{"formula": "tetragonal Si₂CGe", "sg": "P4̄m2, No. 115", "case": "at 5 GPa", "xc": "r²SCAN+D3(BJ)-ATM", "theoretical electronic band gap [eV]": 0.00}
{"formula": "tetragonal CdZn₃Se₄", "sg": "P4̄m2, No. 115", "case": "+1.5% biaxial strain in the (110) plane", "xc": "CHGNet 0.3.0 (machine-learned potential)", "V/N [Å3/atom]": 25.3}
{"formula": "tetragonal MnSn₂", "sg": "P4/mmm, No. 123", "xc": "rSCAN", "remark": "not the ground state; doubtful: it includes the strain energy of another functional's geometry", "heat of formation [eV/atom]": 0.13, "experimental value": "MnSn2 (tetragonal, I4/mcm): formation enthalpy -27.4 kJ/mol (298 K)"}
{"formula": "alpha-B", "sg": "R3̄m, No. 166", "case": "+1.2% biaxial strain in the (0001) plane", "xc": "HSE06", "theoretical min. direct gap [eV]": 2.750, "experimental value": "B (amorphous): smallest direct gap 1.38 eV (film, from spectral dependence of imaginary permittivity, optical constants)"}